r2SCAN+rVV10 run on Pd2SeS (P42/mcm), no spin finished: cell volume per atom = 20.0 Å³/atom
r2SCAN run on vanadium(III) nitride (VN) (#189) finished: total magnetic moment per atom = 0.00 μB per atom
r2SCAN run on Ir2FeGa (P42/mmc) finished: bulk modulus B = 254 GPa
r2SCAN+rVV10 run on Sc₃TiPd₄Sb₄ (#215) finished: cell volume per atom = 20.7 Å³/atom